At the DD-PBE0 level, substitutional N on the O site in amorphous In-Ga-O (In:Ga = 1:1) (O site with Ga–O = 1.83 Å and In–O = 2.09, 2.10 Å before defect formation, E_F = E_CBM, chemical potentials from ½N2 and ½O2) (remark: a learned potential made the glass; not checked against measurements, and a related check on crystals missed; a single hole may be bound too weakly; one site in one model) shows a formation energy (charge 0) of 4.64 eV.
At the DFT-r2SCAN level, an O atom (bonded to 1 In, 1 Ga and 1 Zn; 2.86 Å from the defect) at an O vacancy holding one H (charge -1; as H on metal; the missing O was bonded to 2 In and 1 Zn; nearest metals In at 1.6 Å, In at 1.8 Å, Zn at 2.2 Å, Zn at 2.6 Å and In at 3.4 Å) in low-density a-InGaZnO4 (ρ = 5.24 g/cm³) (remark: not checked against measurements; a learned potential made the glass; metals trap two of the electrons, and in HSE06 such forms are almost never as stable as charge +1; without the cell's charged background, about 0.2 eV higher per unit of positive charge; with the core hole its sign may differ) shows an initial-state O 1s binding-energy shift (relative to its element's mean in the defect-free film) of -0.31 eV and an initial-state O 1s binding-energy shift (relative to the same atom without the defect) of -0.03 eV.
According to optB88-vdW//rev-vdW-DF2, Al(C2H5)2I adsorbate on the aluminum-terminated (001) face of θ-CuAl2 (remark: the same calculation in rev-vdW-DF2 missed its lab check on binding energies) has a harmonic free energy of adsorption at 10 Pa (200 °C) of -0.27 eV, a harmonic free energy of adsorption at 10 Pa (300 °C) of 0.00 eV and a harmonic free energy of adsorption at 10 Pa (400 °C) of 0.27 eV.
At the transition-state theory on RPBE//r²SCAN+rVV10 level, the reaction MoF6 → MoF5* + F* (dissociative adsorption) on clean Al(111) (lateral cell area of 1.10 nm²) (remark: r2SCAN+rVV10 missed its lab check on barriers; a barrierless path may exist) shows a log10 of the rate constant of crossing the barrier in s⁻¹ (from the adsorbed state, 100 °C) of 8.0, a log10 of the rate constant of crossing the barrier in s⁻¹ (from the adsorbed state, 200 °C) of 9.1, a log10 of the rate constant of crossing the barrier in s⁻¹ (from the adsorbed state, 300 °C) of 9.7 and a log10 of the rate constant of crossing the barrier in s⁻¹ (from the adsorbed state, 400 °C) of 10.2.
According to DFT-PBEsol, Rh self-diffusion along the coincidence interface of Rh(111) with Ti(0001) (surface cell ratio 16:13, misorientation 13.9°, Ti strain ε1 = 1.6%, ε2 = 1.6%) (remark: the same calculation in r2SCAN missed its lab check; an idealized interface; metastable, as the host can rebuild around the defect; the defect probably lies lower away from the interface; a lower path may exist) has an activation energy in the easiest direction minus the bulk's of -0.85 eV.
At the rev-vdW-DF2//r²SCAN+rVV10 level, bis(ethylbenzene)molybdenum adsorbed on a full inhibitor layer of bis(dimethylamino)dimethylsilane (bound by SiMe2(NMe2)2 → SiC4H12N* + C2H6N*; 1.3 per nm²) on clean W(110) (slab cell with a surface area of 1.48 nm²) (remark: not checked against measurements; a structure isn't fully relaxed) shows a molecular adsorption energy (negative if bound) of -0.68 eV.
At the DFT-r2SCAN level, Al2O3 (aluminium oxide) (R-3c) (α-Al2O3 structure type, tensile axis ∥ [2-1-13], other σ_ij = 0) shows a strain energy (at 1% tensile strain) of 1.1 meV/atom, a strain energy (at 2.5% tensile strain) of 6.8 meV/atom, a strain energy (at 5% tensile strain) of 25.9 meV/atom, a strain energy (at 7.5% tensile strain) of 54.6 meV/atom, a strain energy (at 8.8% tensile strain) of 71.2 meV/atom and a strain energy (at 10% tensile strain) of 88.4 meV/atom.
At the rev-vdW-DF2//r²SCAN+rVV10 level, InMe3 adsorbed on hydroxylated hexagonal La2O3(0001), with 10.0 OH per nm² (0.83 intact molecules per nm²) (remark: not checked against measurements; one of several forms of this termination; the surface is metastable, as it has a lower form; a bond of the surface opens) shows an adsorption energy (negative if bound) of -1.31 eV.
According to rev-vdW-DF2//r²SCAN+rVV10, the reaction O-H* + WCl5 → O-WCl4* + HCl at a full inhibitor layer of (dimethylamino)trimethylsilane (bound by SiMe3(NMe2) + H* → SiC3H9* + C2H7N; 2.8 per nm²) on amorphous SiO2 with 4.1 OH per nm² (1.45 nm² cell) (remark: not checked against measurements; one patch of a glass that a learned potential made; the slab has a lower form) has a transition-state energy (relative to the separated reactants) of 1.84 eV, an activation barrier (from the adsorbed state) of 2.29 eV, a shift of the transition-state energy by the inhibitor (inhibited less uninhibited surface, each at its best site) of 2.20 eV, a reaction energy (from the separated reactants to the adsorbed products) of 1.29 eV and a reaction energy (from the separated reactants to the separated products) of 0.57 eV.
At the r²SCAN on r²SCAN+rVV10 geometries level, a slab model of the orthorhombic Pca21 Hf0.5Zr0.5O2 (011) surface (free-standing, 8 cation layers) (spontaneous polarization along c, Hf/Zr/Hf/Zr plane sequence, 2 H2O/37 Å² adsorbed on each face, 1 H⁺/37 Å² shifted from the + face to the − face) (remark: not checked against measurements) shows a surface energy (mean of both faces, relative to the crystal and free H2O at 0 K) of 0.28 J/m2, an energy relative to the bulk monoclinic (P21/c) phase and free H2O at 0 K of 136.3 meV per cation and an energy of the crystal that it was cut from relative to the bulk monoclinic (P21/c) phase of 54.6 meV per cation.
According to DFT-r2SCAN, an O atom (bonded to 1 In and 2 Ga; 2.94 Å from the defect) at interstitial H (charge +1; as a hydroxyl; nearest metals Zn at 2.4 Å, Zn at 2.6 Å, In at 2.7 Å, In at 2.7 Å and In at 2.8 Å) in amorphous In-Ga-Zn oxide (In:Ga:Zn = 2:2:1) (remark: not checked against measurements; a learned potential made the glass; without the cell's charged background, about 0.2 eV higher per unit of positive charge; with the core hole its sign may differ) has an initial-state O 1s binding-energy shift (relative to its element's mean in the defect-free film) of 0.46 eV and an initial-state O 1s binding-energy shift (relative to the same atom without the defect) of 0.12 eV.
At the r²SCAN with half a core hole level, the mean spectrum of 8 random O atoms in amorphous In-Ga-Zn oxide (In:Ga:Zn = 5:1:3) (defect-free, quenched sample 3, 1 eV broadening, energy scale calibrated to ZnO's measured peak) (remark: not checked against measurements; a learned potential made the glass) shows a peak cross-section of the O K-edge absorption (1st of 2 peaks) of 0.94 Mb and a peak cross-section of the O K-edge absorption (2nd of 2 peaks) of 0.83 Mb.
According to r²SCAN with HSE06 band edges, the Y_Al defect in zinc-blende aluminium phosphide (best-case growth conditions for incorporation, μ_Y = -3.71 eV and μ_Al = -1.45 eV with the elemental standard states as zero) (remark: not checked against measurements) has a formation energy with Fermi level at valence band top (charge 0) of 2.31 eV and a formation energy with Fermi level in mid gap of 2.31 eV.
At the CCSD(T)//PBE0-D3(BJ) level, the gas-phase reaction SiF3(NHEt) → SiF3(NH2) + C2H4 (remark: not checked against measurements) shows a reaction enthalpy at 298 K of 61.7 kJ/mol.
At the HISS level, a near-interfacial N-DB (backed by 2 Si, H added) in the Si3N4/Si(001) stack (located in Si, interface 2 at a distance of 0.1 Å) (remark: one site in one model; shallow levels aren't counted; a lower structure may be missing) shows a stable charge across the gap of Si of 0.00 e.
At the optB88-vdW//rev-vdW-DF2 level, O2(ads) on Ru(0001) (remark: the same calculation in rev-vdW-DF2 missed its lab check; some starts fell apart, so it may be short-lived) shows an adsorption energy (negative if bound) of -1.02 eV and a formation energy (against H2O(g) and H2(g)) of 3.75 eV.
At the optB88-vdW//rev-vdW-DF2 level, W(CH3)2(a) → W(CH2)(CH3)(a) + H(a) on the Si-terminated (112) face of the tetragonal polymorph of WSi2 (remark: this method puts whole depositions too far uphill) shows a reaction energy (each species adsorbed separately) of -0.35 eV.
According to DFT-PBEsol, interstitial C at the coincidence interface of tetragonal MoSi2(110) with Ti(0001) (areal solute density 1/0.71 nm⁻², commensurate 4:9 surface cells, θ = 0.1°, ε(Ti) = 2.8%, 2.5%) (remark: not checked against measurements; an idealized interface, with no sites tried inside the Ti) has a segregation energy from an interstitial site in bulk MoSi2 (negative if bound) (most stable site) of -5.14 eV.
At the HSE06 on r²SCAN+rVV10 geometries level, Al-doped tetragonal (P42/nmc) Hf0.5Zr0.5O2 with Al on 6.25% of cation sites and compensating vacancies on 1.56% of O sites (in-plane lattice fixed to the polar phase's (111) plane at -1% biaxial strain, most stable orientation of this phase, one Hf15Zr15Al2O63 special quasirandom structure) (remark: the same calculation in r2SCAN+rVV10 missed its lab check; the tetragonal cell is distorted, and is tetragonal only on average) shows an energy relative to the polar Pca21 film of 3.1 meV per formula unit.
At the DFT-r2SCAN level, a Ga atom (bonded to 4 O at 1.85 to 1.91 Å) in amorphous In-Ga-O with In:Ga = 1:5 (pristine, quenched model 1) (remark: such values missed their lab check; a learned potential made the glass) shows a quadrupole coupling C_Q of ⁷¹Ga of -21.3 MHz and a field-gradient asymmetry η of 0.60.
According to PBEsol on rescaled r²SCAN geometries, a free-standing (111) nanofilm (thickness 1.1 nm) of Rh (metallic rhodium) (Fm-3m) (5 atomic planes, ordered array of 8 N adatoms per nm² on the upper surface, at 300 K, current flow in the [1-21] direction) (remark: not checked against measurements; functionals differ widely on its moments) has a ballistic conductance per width of 22.1 G₀/nm, a ballistic conductance per cross-sectional area of 1.57 ×10¹⁵ S/m², a ratio to the bulk's ballistic conductance per area of 0.675, a ratio to the bulk's conductivity (at the same constant relaxation time) of 0.458 and a ratio to the clean film's ballistic conductance (along the same crystal direction) of 0.842.
At the TASK on r²SCAN geometries level, the intrinsic SF on (111) in ZnSe (zinc(II) selenide) (F-43m) (2% biaxial tensile strain in the plane, periodic repeat of 45 Å) (remark: not checked against measurements) shows a calculated band gap without the fault of 2.691 eV.
According to r²SCAN + T-matrix and Boltzmann transport, the Sb_Ga defect in GaN (gallium(III) nitride) (defect charge +2, conc. 1E20 cm-3, w/o free-carrier scattering, directional avg.) (remark: this method missed its lab check on dopants that give free carriers; the defect's scattering is probably a little low) has a lattice thermal conductivity at 300 K (free paths limited by boundaries to 20 nm) of 17.3 W/(m K), a lattice thermal conductivity at 300 K (free paths limited by boundaries to 100 nm) of 41.2 W/(m K) and a lattice thermal conductivity at 300 K (free paths limited by boundaries to 1000 nm) of 85.3 W/(m K).
According to DFT-HSE06, O-site vacancy in amorphous quaternary In–Ga–Zn–O, In:Ga:Zn = 1:3:6 (154-atom supercell, sample 4, E_F at the CBM, referenced to ½O2) (remark: a learned potential made the glass; not checked against measurements; corrected for the glass's own relaxation) has a formation energy at the most stable site (charge +2) of 2.78 eV.